| Crystal | Symmetry | System | Method | Remark | Electron-wind coefficient K, the wind's effective charge times the resistivity (negative if pushed along the electron flow) (current along the jump) [μΩ cm] |
|---|---|---|---|---|---|
| cubic aluminum | Fm-3m | impurity-diffusion jump of one ruthenium atom into a neighboring aluminum vacancy, jump distance 2.83 Å, fractional displacement (0, 0.5, 0.5) | RPBE + a wind-force scattering model | the same calculation in r2SCAN missed its lab check | -923 |
| cubic silver | Fm-3m | impurity-diffusion jump of one palladium atom into a neighboring silver vacancy, jump distance 2.9 Å, fractional displacement (0, 0.5, 0.5) | RPBE + a wind-force scattering model | the same calculation in r2SCAN missed its lab check | -106 |
| cubic gold | Fm-3m | impurity-diffusion jump of one hafnium atom into a neighboring gold vacancy, jump distance 2.92 Å, fractional displacement (0, 0.5, 0.5) | r2SCAN + a wind-force scattering model | this method missed its lab check; may depend on the cell's size | -244 |
| hexagonal ruthenium | P63/mmc | impurity-diffusion jump of one copper atom into a neighboring ruthenium vacancy, jump distance 2.64 Å, fractional displacement (0.33, 0.67, 0.5) | RPBE + a wind-force scattering model | the same calculation in r2SCAN missed its lab check; the calculated sign isn't robust; its sign is often wrong in transition metals | 20 |
| Nb | Im-3m | jump of one solute Mg atom into a neighboring Nb vacancy, 2.86 Å jump with fractional vector 0.5, 0.5, 0.5 | PBEsol + a wind-force scattering model | the same calculation in r2SCAN missed its lab check; its sign is often wrong in transition metals | 50 |
| cubic tantalum | Im-3m | impurity-diffusion jump of one niobium atom into a neighboring tantalum vacancy, jump distance 2.86 Å, fractional displacement (0.5, 0.5, 0.5) | r2SCAN + a wind-force scattering model | this method missed its lab check; its sign is often wrong in transition metals | 124 |